Calculated properties

We ran HSE06-D3(BJ)//r2SCAN+rVV10 on the reaction [C4H9S]* + ZnEt2 → Et* + [C4H9S]ZnEt (ZnEt2 = diethylzinc) at a full inhibitor layer of butanethiol (bound by BuSH + OH* → C4H9S* + H2O; 3.3 per nm²) on amorphous HfO2 with 6.7 OH/nm² (surface cell area 1.19 nm²) (remark: not checked against measurements; from a constrained structure, not a true saddle; one patch of a glass that a learned potential made; the constraint may raise the top) and found that its saddle-point energy relative to the isolated reactants is -0.04 eV and its barrier height measured from the adsorbed state is 0.64 eV.

When the reaction O-[C3H9Si]* + Ir(MeCp)(chd) → O-Ir(chd)* + [C3H9Si]MeCp (Ir(MeCp)(chd) = (1,3-cyclohexadiene)(methylcyclopentadienyl)iridium) at a full inhibitor layer of (dimethylamino)trimethylsilane (bound by SiMe3(NMe2) + H* → SiC3H9* + C2H7N; 2.8 per nm²), less one molecule per cell, on amorphous SiO2 with 4.1 OH/nm² (surface cell area 1.45 nm²) is calculated with HSE06-D3(BJ)//r2SCAN+rVV10 (remark: not checked against measurements; from a constrained structure, not a true saddle; one patch of a glass that a learned potential made; the slab has a lower form), the saddle-point energy relative to the isolated reactants is 2.87 eV and the barrier height measured from the adsorbed state is 3.66 eV.

We ran rev-vdW-DF2//r2SCAN+rVV10 on the reaction [C7H8N]* + MoCl5 → Cl* + [C7H8N]MoCl4* at a full inhibitor layer of p-toluidine (bound by toluidine → C7H8N* + ½ H2; 5.6 per nm²), less one molecule per cell, on bare TiN(100) (1.78 nm² cell) (remark: not checked against measurements; the top may be a constrained point on the way into the layer; the top of the way in, as none of the reaction's own was located) and found that its saddle-point energy relative to the isolated reactants is 1.12 eV.

When the reaction [C4H9S]* + Al(iBu)3 → iBu* + [C4H9S]Al(iBu)2 (Al(iBu)3 = triisobutylaluminium) at a full inhibitor layer of butanethiol (bound by BuSH → C4H9S* + ½ H2; 6.1 per nm²) on bare W(110) (1.48 nm² cell) is calculated with optB88-vdW//r2SCAN+rVV10 (remark: not checked against measurements; an inhibitor lifts off the surface, over an unknown barrier; from a constrained structure, not a true saddle), the saddle-point energy relative to the isolated reactants is 4.93 eV and the barrier height measured from the adsorbed state is 5.70 eV.